Computed values

Calculations on MgZnGeS4 [I-4] with PBEsol yield a mean atomic volume of 21.2 Å3/atom.

Calculations on MgLa2HfO6 [R-3] with HISS yield a computed direct gap E_g,dir of 7.143 eV.

Calculations on Cs3RbN6I2 [P4] with r2SCAN+D3(BJ) yield a computed direct gap E_g,dir of 4.735 eV.

With HSE12s, we obtain for WRuCu2 [I-4m2] a mean atomic volume of 13.0 Å3/atom.

With PET-MAD-S 1.6 (machine-learned potential), we obtain for ordered Mg0.4Zn0.6S0.8Se0.2 [I-4m2] a bulk modulus K of 65 GPa.

With HSE06, we obtain for Mn2CoZn [P4mm] an electronic density of states near the Fermi level (within about 0.2 eV) of 0.396 states/eV per atom, an electron spin polarization in an energy window around E_F of -37.02 % and a maximum spin magnetic moment on a single atom of 4.481 Bohr magnetons.

Calculations on Hg2AsI2 [P-1] (at 8 GPa) with PET-MAD-S 1.6+D3(BJ) (machine-learned potential) (remark: without LO-TO splitting) yield a highest Γ-point phonon frequency of 269 1/cm.

With PBEsol, we obtain for ordered Mg0.75Hg0.25Se [P-43m] (+1.6% biaxial strain in the (111) plane) a mean atomic volume of 27.3 Å3/atom.